Formula, Symmetry, Case, Functional, Remark, a_iso(⁷³Ge) [MHz], Uniaxial part (A∥ − A_iso)/2 of the Ge-73 hyperfine tensor [MHz]
rutile GeO2, P42/mnm, "N on O's site, charge 0, spin 1/2, about C2v symmetry, nucleus: Ge with 5 O at 1.88 to 1.89 Å and 1 N at 1.93 Å, 1.93 Å from the atom with the most spin", DD-PBE0 on HSE06 geometries, the isotropic part lacks core polarization, 15.0, 0.45
zinc blende SiGe, F-43m, "Si-site Cu, an ordered alloy, charge -2, spin 1/2, about Cs symmetry, nucleus: Ge with 4 Si at 2.40 to 2.41 Å, 3.99 Å from the atom with the most spin, mean of 2 alike", PBEsol on HSE06 geometries, the isotropic part lacks core polarization, -7.10, -1.43
α-Ge, -, "monovacancy, at the measured lattice, charge -1, spin 1/2, about Cs symmetry, nucleus: Ge with 4 Ge at 2.46 to 2.53 Å, 5.75 Å from the atom with the most spin", PBEsol on HSE06 geometries, probably depends on the cell's size; sensitive to the k-mesh; the isotropic part lacks core polarization, -10.2, -1.33